Within DFT (LDA), a neutral Zr vacancy defect in ZrCoNiZn (F4̄3m) (32-atom cell) is found to have an average DOS within approximately ±0.4 eV of the Fermi level of 0.756 states/eV per atom.
Ge5Si3C6 (Cm) was studied in r²SCAN+SOC, where its average DOS within approximately ±0.4 eV of the Fermi level equals 0.093 states/eV per atom.
Neutral Si on the Ni site (next to 5 Si and 3 V) in VNi₂Si₃ (R3m) (24-atom cell) was studied in HISS, where its average DOS within approximately ±0.4 eV of the Fermi level equals 0.291 states/eV per atom.
cubic perovskite BaMoO₃ (Pm3̄m) was studied in PBEsol+U, where its average DOS within approximately ±0.4 eV of the Fermi level equals 0.398 states/eV per atom.
La3TiAl2O9 (Cmmm) was studied in hybrid DFT (HSE06), where its average DOS within approximately ±0.4 eV of the Fermi level equals 0.067 states/eV per atom, its near-EF spin polarization equals 83.00 % and its highest spin moment of any atom equals 0.630 μB.
A Mn dopant on a Zr site (next to 2 Nb and 6 Rh) in Zr₆NbRh₅ (C2/m) (1 in 12) was studied in optB88-vdW, where its average DOS within approximately ±0.4 eV of the Fermi level equals 0.781 states/eV per atom, its near-EF spin polarization equals 3.03 %, its net spin magnetisation per cell equals 4.091 μB and its highest spin moment of any atom equals 3.555 μB.
Within DFT (PBEsol), a neutral Au vacancy defect in AuAg₂In (P4/mmm) (32-atom cell) is found to have an average DOS within approximately ±0.4 eV of the Fermi level of 0.313 states/eV per atom.
Within hybrid DFT (HSE06), a Si dopant on a Ge site in Pd₃PtGe₂ (C2/c) (1 in 8) is found to have an average DOS within approximately ±0.4 eV of the Fermi level of 0.160 states/eV per atom.
Within DFT (PBEsol), an Au dopant on a Pd site in LuPd₂Si₂ (I4/mmm) (1 in 10) is found to have an average DOS within approximately ±0.4 eV of the Fermi level of 0.459 states/eV per atom.
La₄Ge₃ (I4̄3d) was studied in DFT (LDA) (remark: doubtful), where its average DOS within approximately ±0.4 eV of the Fermi level equals 0.576 states/eV per atom.
A neutral C vacancy (site 2 of 2) in V4C3 (Cmmm) (28-atom cell) was studied in DFT (r2SCAN), where its average DOS within approximately ±0.4 eV of the Fermi level equals 0.626 states/eV per atom.
Neutral In on the Ti site (next to 4 In and 4 Ti) in Ti₃In (Fm3̄m) (32-atom cell) was studied in BEEF-vdW, where its average DOS within approximately ±0.4 eV of the Fermi level equals 1.248 states/eV per atom, its near-EF spin polarization equals -12.13 % and its highest spin moment of any atom equals 1.101 μB.
Within hybrid DFT (HSE06), a neutral C vacancy defect (site 2 of 4) in Si₇C₄Ge₃ (P1) (28-atom cell) is found to have an average DOS within approximately ±0.4 eV of the Fermi level of 0.081 states/eV per atom.
CuNi5Ag6Al4 (Fmm2) was studied in hybrid DFT (HSE06), where its average DOS within approximately ±0.4 eV of the Fermi level equals 0.325 states/eV per atom and its energy of mixing ΔE_mix (reference states: Cu₃Ag₃Al₂ and Ni₃Ag₃Al₂, both in space group Pmm2) equals -8.256 meV per atom.
Mo₈Rh₄AlNi₃ (I4/mmm) was studied in hybrid DFT (HSE06), where its average DOS within approximately ±0.4 eV of the Fermi level equals 0.627 states/eV per atom.
Ni₃Sb (I4/mmm) was studied in DFT (LDA), where its average DOS within approximately ±0.4 eV of the Fermi level equals 0.837 states/eV per atom.
Within DFT (r2SCAN), a neutral N vacancy defect (site 3 of 4) in Ga₃N₂As (P3m1) (36-atom cell) is found to have an average DOS within approximately ±0.4 eV of the Fermi level of 0.137 states/eV per atom.
Fe₈Co₂Ni₅Pt (C2/m) (far pair) was studied in DFT (r2SCAN), where its average DOS within approximately ±0.4 eV of the Fermi level equals 0.734 states/eV per atom, its near-EF spin polarization equals -63.59 %, its net spin magnetisation per cell equals 60.84 μB and its highest spin moment of any atom equals 3.079 μB.
GaAl2N2P (P3m1) was studied in hybrid DFT (HSE06), where its average DOS within approximately ±0.4 eV of the Fermi level equals 0.022 states/eV per atom.
GaB₄P₄Sb (Imm2) was studied in HSE12s, where its average DOS within approximately ±0.4 eV of the Fermi level equals 0.011 states/eV per atom.
A neutral Ru vacancy defect in TaRuCoGa (F4̄3m) (32-atom cell) was studied in r²SCAN+rVV10, where its average DOS within approximately ±0.4 eV of the Fermi level equals 0.380 states/eV per atom, its near-EF spin polarization equals 76.09 %, its net spin magnetisation per cell equals 6.013 μB and its highest spin moment of any atom equals 1.137 μB.
CoNi₅Si₆ (Pmm2) was studied in DFT (PBEsol), where its average DOS within approximately ±0.4 eV of the Fermi level equals 0.287 states/eV per atom.
An Ir dopant on a Co site (next to 9 Co and 3 Mo) in MoCo₅ (P6̄2m) (1 in 30) was studied in DFT (PBEsol), where its average DOS within approximately ±0.4 eV of the Fermi level equals 1.206 states/eV per atom, its near-EF spin polarization equals -13.86 % and its highest spin moment of any atom equals 0.949 μB.
Within hybrid DFT (HSE06), a Si dopant on a Ga site in BaPd₃Ga₂ (P6/mmm) (1 in 12) is found to have an average DOS within approximately ±0.4 eV of the Fermi level of 0.284 states/eV per atom.
Within optB88-vdW, a neutral native In interstitial in Sr₆AgIn (C2/m) (32-atom cell) is found to have an average DOS within approximately ±0.4 eV of the Fermi level of 0.903 states/eV per atom.
Within DFT (PBEsol), O substituting for N (site 5 of 5) in HfZr3NbN5 (Cm) (1 in 15) is found to have an average DOS within approximately ±0.4 eV of the Fermi level of 0.324 states/eV per atom.
Neutral Ir on the Co site in Ir₂Rh₉Co (P4/mmm) (48-atom cell) was studied in DFT (r2SCAN) (remark: not the ground state), where its average DOS within approximately ±0.4 eV of the Fermi level equals 1.160 states/eV per atom, its near-EF spin polarization equals -0.17 %, its net spin magnetisation per cell equals 8.541 μB and its highest spin moment of any atom equals 2.227 μB.
Within DFT (r2SCAN), neutral Ca on the Ir site in Ca₃Ir₂B (C2/c) (24-atom cell) is found to have an average DOS within approximately ±0.4 eV of the Fermi level of 0.473 states/eV per atom.
A neutral C interstitial defect in Hf₃TiIr₁₂ (P4/mmm) (32-atom cell) was studied in vdW-DF3-opt1, where its average DOS within approximately ±0.4 eV of the Fermi level equals 0.568 states/eV per atom.
Within HISS, TiNbRu₂ (P4/mmm) is found to have an average DOS within approximately ±0.4 eV of the Fermi level of 0.471 states/eV per atom.
Within optB88-vdW, a neutral W vacancy defect (next to 6 Se) in TaWSSe₃ (P3m1) (36-atom cell) is found to have an average DOS within approximately ±0.4 eV of the Fermi level of 0.589 states/eV per atom.
A Zn dopant on an Au site in LaYAuSi₃ (Fmmm) (1 in 4) was studied in hybrid DFT (HSE06), where its average DOS within approximately ±0.4 eV of the Fermi level equals 0.278 states/eV per atom.